DFT results

crystal & space group & method & remark & result \\
\hline
orthorhombic W$_{3}$Y$_{2}$O$_{12}$ & - & r2SCAN & with most of the surface rearranged & elongation of the equilibrium crystal habit 1.06; equilibrium crystal shape (ECS) flatness 1.29; surface energy weighted by Wulff facet area fractions 0.52 J/m2; formation energy at a particle size of 5 nm -2.754 eV per atom \\
defect chalcopyrite Ga$_{2}$ZnTe$_{4}$ & - & r2SCAN+rVV10 & - & elongation of the equilibrium crystal habit 1; equilibrium crystal shape (ECS) flatness 1; largest {hkl} Wulff area fraction 45 %; surface energy weighted by Wulff facet area fractions 0.52 J/m2; formation energy at a particle size of 5 nm -0.322 eV per atom; ECS sphericity 0.943 \\
GeVO$_{2}$ & R$\bar{3}$m, No. 166 & r2SCAN & - & elongation of the equilibrium crystal habit 1; equilibrium crystal shape (ECS) flatness 1.72; largest {hkl} Wulff area fraction 37 %; surface energy weighted by Wulff facet area fractions 0.64 J/m2; formation energy at a particle size of 5 nm -1.761 eV per atom; ECS sphericity 0.89 \\
Cu2TiTe3 & C2/m & r2SCAN+rVV10 & - & elongation of the equilibrium crystal habit 1.12; equilibrium crystal shape (ECS) flatness 1.87; largest {hkl} Wulff area fraction 43 %; surface energy weighted by Wulff facet area fractions 0.45 J/m2; formation energy at a particle size of 5 nm -0.390 eV per atom; ECS sphericity 0.83 \\
WLa$_{6}$O$_{12}$ & R$\bar{3}$, No. 148 & r2SCAN & - & elongation of the equilibrium crystal habit 1; equilibrium crystal shape (ECS) flatness 1.01; largest {hkl} Wulff area fraction 69 %; surface energy weighted by Wulff facet area fractions 0.722 J/m2; formation energy at a particle size of 5 nm -3.403 eV per atom; ECS sphericity 0.86 \\
TiNi7 & P-6m2 & r2SCAN & - & elongation of the equilibrium crystal habit 1; equilibrium crystal shape (ECS) flatness 1.01; largest {hkl} Wulff area fraction 35 %; surface energy weighted by Wulff facet area fractions 2.29 J/m2; formation energy at a particle size of 5 nm 0.052 eV per atom; ECS sphericity 0.95 \\
NbCaO$_{3}$ & Pnma, No. 62 & r2SCAN & - & elongation of the equilibrium crystal habit 1.06; equilibrium crystal shape (ECS) flatness 1.03; largest {hkl} Wulff area fraction 24 %; surface energy weighted by Wulff facet area fractions 1.354 J/m2; formation energy at a particle size of 5 nm -2.931 eV per atom; ECS sphericity 0.96 \\
Zr$_{6}$MgO$_{12}$ & R$\bar{3}$, No. 148 & r2SCAN+rVV10 & - & elongation of the equilibrium crystal habit 1.03; equilibrium crystal shape (ECS) flatness 1; surface energy weighted by Wulff facet area fractions 1.34 J/m2; formation energy at a particle size of 5 nm -3.438 eV per atom; ECS sphericity 0.91 \\
Er$_{4}$GeTe$_{3}$ & Cmmm, No. 65 & r2SCAN+rVV10 & - & elongation of the equilibrium crystal habit 1.04; equilibrium crystal shape (ECS) flatness 1.002; largest {hkl} Wulff area fraction 66 %; surface energy weighted by Wulff facet area fractions 0.74 J/m2; formation energy at a particle size of 5 nm -1.299 eV per atom; ECS sphericity 0.82 \\
Ti3AlC2 & P63/mmc & r2SCAN & - & elongation of the equilibrium crystal habit 1.06; equilibrium crystal shape (ECS) flatness 1; largest {hkl} Wulff area fraction 41 %; surface energy weighted by Wulff facet area fractions 2.256 J/m2; formation energy at a particle size of 5 nm -0.648 eV per atom; ECS sphericity 0.91 \\
Zr$_{2}$C & P$\bar{3}$m1, No. 164 & r2SCAN & - & elongation of the equilibrium crystal habit 1; equilibrium crystal shape (ECS) flatness 1.392; largest {hkl} Wulff area fraction 49 %; surface energy weighted by Wulff facet area fractions 1.73 J/m2; formation energy at a particle size of 5 nm -0.443 eV per atom; ECS sphericity 0.89 \\
TaMnAl & Imma & r2SCAN & - & elongation of the equilibrium crystal habit 1; equilibrium crystal shape (ECS) flatness 1.01; largest {hkl} Wulff area fraction 23 %; surface energy weighted by Wulff facet area fractions 2.384 J/m2; formation energy at a particle size of 5 nm -0.037 eV per atom; ECS sphericity 0.97 \\
Nb$_{3}$ZrC$_{4}$ & R$\bar{3}$m, No. 166 & r2SCAN & - & elongation of the equilibrium crystal habit 1; equilibrium crystal shape (ECS) flatness 1; largest {hkl} Wulff area fraction 100 %; surface energy weighted by Wulff facet area fractions 1.60 J/m2; formation energy at a particle size of 5 nm -0.565 eV per atom; ECS sphericity 0.81 \\
FeCo3B4 & Pm & r2SCAN & - & elongation of the equilibrium crystal habit 1.08; equilibrium crystal shape (ECS) flatness 1.11; largest {hkl} Wulff area fraction 34 %; surface energy weighted by Wulff facet area fractions 2.485 J/m2; formation energy at a particle size of 5 nm -0.100 eV per atom; ECS sphericity 0.92 \\
InBiBa$_{4}$O$_{8}$ & Cmmm, No. 65 & r2SCAN & - & elongation of the equilibrium crystal habit 1; equilibrium crystal shape (ECS) flatness 1.213; largest {hkl} Wulff area fraction 35 %; surface energy weighted by Wulff facet area fractions 0.78 J/m2; formation energy at a particle size of 5 nm -2.257 eV per atom; ECS sphericity 0.90 \\
Ti$_{3}$ScN & Pmn2$_{1}$, No. 31 & r2SCAN & - & elongation of the equilibrium crystal habit 1.05; equilibrium crystal shape (ECS) flatness 1.184; largest {hkl} Wulff area fraction 37 %; surface energy weighted by Wulff facet area fractions 1.92 J/m2; formation energy at a particle size of 5 nm -0.553 eV per atom; ECS sphericity 0.95 \\
chalcopyrite BeGeAs$_{2}$ & - & r2SCAN+rVV10 & - & elongation of the equilibrium crystal habit 1.02; equilibrium crystal shape (ECS) flatness 1; largest {hkl} Wulff area fraction 27 %; surface energy weighted by Wulff facet area fractions 1.13 J/m2; formation energy at a particle size of 5 nm -0.072 eV per atom; ECS sphericity 0.96 \\
LaCa$_{2}$Si$_{4}$ & Immm, No. 71 & r2SCAN & - & elongation of the equilibrium crystal habit 1.22; equilibrium crystal shape (ECS) flatness 1.14; largest {hkl} Wulff area fraction 58 %; surface energy weighted by Wulff facet area fractions 0.699 J/m2; formation energy at a particle size of 5 nm -0.512 eV per atom; ECS sphericity 0.88 \\
Mn$_{2}$TiB$_{4}$ & Immm, No. 71 & r2SCAN & - & elongation of the equilibrium crystal habit 1; equilibrium crystal shape (ECS) flatness 1.22; surface energy weighted by Wulff facet area fractions 2.649 J/m2; formation energy at a particle size of 5 nm -0.528 eV per atom; ECS sphericity 0.90 \\
HgMgSi$_{2}$P$_{4}$ & I$\bar{4}$, No. 82 & r2SCAN+rVV10 & - & elongation of the equilibrium crystal habit 1.01; equilibrium crystal shape (ECS) flatness 1; largest {hkl} Wulff area fraction 46 %; surface energy weighted by Wulff facet area fractions 1.00 J/m2; formation energy at a particle size of 5 nm -0.158 eV per atom; ECS sphericity 0.946 \\
In$_{4}$HgTe$_{2}$Se & P2/m, No. 10 & r2SCAN+rVV10 & - & elongation of the equilibrium crystal habit 1; equilibrium crystal shape (ECS) flatness 1.01; surface energy weighted by Wulff facet area fractions 0.433 J/m2; formation energy at a particle size of 5 nm -0.245 eV per atom; ECS sphericity 0.92 \\
ZnCN2 & I-42d & r2SCAN & - & elongation of the equilibrium crystal habit 2.35; equilibrium crystal shape (ECS) flatness 1; largest {hkl} Wulff area fraction 74 %; surface energy weighted by Wulff facet area fractions 0.54 J/m2; formation energy at a particle size of 5 nm -0.083 eV per atom; ECS sphericity 0.80 \\
Th$_{4}$Ge$_{3}$Se & I4/mmm, No. 139 & r2SCAN+rVV10 & - & elongation of the equilibrium crystal habit 1.03; equilibrium crystal shape (ECS) flatness 1; surface energy weighted by Wulff facet area fractions 1.10 J/m2; formation energy at a particle size of 5 nm -0.906 eV per atom; ECS sphericity 0.82 \\
Pt$_{5}$Co$_{3}$ & Cmmm, No. 65 & r2SCAN & - & elongation of the equilibrium crystal habit 1.013; equilibrium crystal shape (ECS) flatness 1; surface energy weighted by Wulff facet area fractions 1.83 J/m2; formation energy at a particle size of 5 nm 0.077 eV per atom; ECS sphericity 0.91 \\